DFT results

cubic CaPtSi in P2₁3, substitutional Sn impurity at the Si site, substituted fraction x = 1/16 / vdW-DF-cx (remark: doubtful: it includes the strain energy of another functional's geometry) / ΔE_sub 0.83 eV
monoclinic Cu₂CdGeSTe₃ in Cm, substitutional Br impurity at the Te site (site 1 of 2), substituted fraction x = 1/12 / GAM (remark: doubtful: it includes the strain energy of another functional's geometry) / ΔE_sub -0.37 eV
trigonal Mg₃Nb₆O₁₁ in P3̄m1, substitutional Pd impurity at the Nb site, substituted fraction x = 1/12 / MACE-MPA-0 (machine-learned potential) / ΔE_sub 2.65 eV
Mg2AgF5 in Cmcm, Cl substituting for F (site 3 of 3), 1 in 30 / HSE06 / ΔE_sub 2.53 eV
inverse spinel NiGa₂O₄ in Imma, substitutional N impurity at the O site (next to 3 Ga and 1 Ni), substituted fraction x = 1/16 / HSE06 (remark: not the ground state; doubtful: it includes the strain energy of another functional's geometry) / ΔE_sub 4.40 eV
SnGe2Si3N8 in Imm2, O substituting for N (next to 2 Ge and 2 Si), 1 in 16 / MS2 (remark: doubtful: it includes the strain energy of another functional's geometry) / ΔE_sub -0.69 eV
B2 VRu in Pm-3m, Li substituting for V, 1 in 16 / PBEsol / ΔE_sub -0.75 eV
monoclinic ordered In₀.₁₂₅Al₀.₈₇₅P₀.₅As₀.₅ in Pm, substitutional Ge impurity at the P site (site 2 of 4), substituted fraction x = 1/16 / LDA (remark: doubtful: it includes the strain energy of another functional's geometry) / ΔE_sub 2.22 eV
rhombohedral La₅Y₃Sb₈ in R3̄m, substitutional Hf impurity at the Y site, substituted fraction x = 1/6 / r2SCAN+SOC (remark: doubtful: it includes the strain energy of another functional's geometry) / ΔE_sub 1.85 eV
Ag2HgSnS2Te2 in Fmm2, Au substituting for Ag, 1 in 8 / r2SCAN / ΔE_sub 0.29 eV
monoclinic Sr₂V₂O₇ in C2/m, substitutional Ti impurity at the vanadium site, substituted fraction x = 1/6 / HSE06 / ΔE_sub 1.40 eV
monoclinic ordered Sn₀.₁₈₇₅Ge₀.₈₁₂₅ in Cm, substitutional Sb impurity at the Sn site (site 1 of 3), substituted fraction x = 1/6 / MS-B86bl (remark: doubtful: it includes the strain energy of another functional's geometry) / ΔE_sub 0.14 eV
orthorhombic In₂Ga₄AlSb₇ in Imm2, substitutional Sn impurity at the Sb site (next to 1 Ga and 3 In), substituted fraction x = 1/14 / PET-OMat-S (machine-learned potential) / ΔE_sub 0.55 eV
D019 MoCo3 in P63/mmc, Ta substituting for Co, 1 in 18 / PET-OMat-S (machine-learned potential) / ΔE_sub 1.05 eV
Ba2Bi2O7 in Imma, Cs substituting for Ba (site 2 of 2), 1 in 8 / PBEsol / ΔE_sub 4.88 eV
orthorhombic WB, substitutional Mo impurity at the W site, substituted fraction x = 1/14 / PBEsol / ΔE_sub -0.34 eV
Ca2Pd3Sb in P63/mmc, In substituting for Sb, 1 in 6 / PET-OMAD-S (machine-learned potential) / ΔE_sub 0.60 eV
orthorhombic ordered AgSn₀.₅Si₀.₅Te₂ in Fmm2, substitutional Al impurity at the Sn site, substituted fraction x = 1/4 / LDA (remark: doubtful: it includes the strain energy of another functional's geometry) / ΔE_sub -0.07 eV
tetragonal LaPd₆Bi in P4/mmm, substitutional Si impurity at the Bi site, substituted fraction x = 1/4 / optPBE-vdW / ΔE_sub -0.12 eV
Y3AlC in Pm-3m, N substituting for C, 1 in 8 / r2SCAN / ΔE_sub -2.73 eV
Sr2WAgO6 in C2/m, Ca substituting for Sr, 1 in 6 / r2SCAN / ΔE_sub 0.09 eV
triclinic MgCd₂Hg₄Te₇ in P1, substitutional In impurity at the Hg site (site 2 of 4), substituted fraction x = 1/8 / r2SCAN (remark: doubtful) / ΔE_sub -0.01 eV
orthorhombic SrCu₂O₃ in Cmmm, substitutional Ta impurity at the Sr site, substituted fraction x = 1/6 / r2SCAN+rVV10 (remark: doubtful: it includes the strain energy of another functional's geometry) / ΔE_sub 1.26 eV
orthorhombic Ta₄W₃Ir in Pmmm, substitutional Nb impurity at the Ta site (next to 2 Ir and 6 W), substituted fraction x = 1/16 / HSE06 / ΔE_sub 0.19 eV